DFT results

[HSE06 hybrid DFT] PdSe2Br6 (P-1): computed band gap = 2.25 eV
[r2SCAN meta-GGA] Sr2Rh3CuAs4 (No. 115): computed band gap = 0.00 eV
[HSE06 hybrid DFT] HgGaAlSe2S2 (No. 5): computed band gap = 2.36 eV
[HSE06 hybrid DFT] CaTi4S8 (No. 12): computed band gap = 0.00 eV
[HSE06 hybrid DFT] Ba4SbAsO (No. 63): computed band gap = 1.20 eV
[r2SCAN meta-GGA] Ti3PtC2 (No. 194): computed band gap = 0.00 eV
[HSE06 hybrid DFT] CoIrPd (No. 59): computed band gap = 0.00 eV
[HSE06 hybrid DFT] Ba2MgMo4O10(SeO3)4 (No. 1): computed band gap = 2.22 eV
[HSE06 hybrid DFT] CmOBr (No. 129): computed band gap = 5.24 eV
[HSE06 hybrid DFT] C13H10F3NO2 (No. 2): computed band gap = 2.36 eV
[HSE06 hybrid DFT] BaSm2NiO5 (No. 71) (remark: 4f levels left out): computed band gap = 3.57 eV
[r2SCAN meta-GGA] Sc2HfGa2 (No. 127): computed band gap = 0.00 eV
[HSE06 hybrid DFT] AgS (Cmcm): computed band gap = 0.00 eV
[r2SCAN+U] TlAg2CeBr6 (No. 146): computed band gap = 2.11 eV
[HSE06 hybrid DFT] La2Pt4BiSb3 (P-4m2): computed band gap = 0.00 eV
[r2SCAN meta-GGA] TiNiPdAu (No. 119): computed band gap = 0.00 eV
[HSE06 hybrid DFT] Ba7Ag(BO3)6 (No. 2): computed band gap = 0.37 eV
[HSE06 hybrid DFT] Bi2CuSbO6 (No. 14): computed band gap = 2.88 eV
[r2SCAN meta-GGA] Ta3AsP6O24 (No. 146): computed band gap = 3.06 eV
[r2SCAN meta-GGA] Li3USn2S6 (C2/m): computed band gap = 0.89 eV
[HSE06 hybrid DFT] C17H15ClO2S (No. 2): computed band gap = 4.17 eV
[HSE06 hybrid DFT] SrHgNpBr6 (P312): computed band gap = 0.97 eV
[GW (G0W0@HSE06)] NiCoTeO6 (No. 102): computed band gap = 0.92 eV
[HSE06 hybrid DFT] Zr2TiNi4P4 (No. 6): computed band gap = 0.00 eV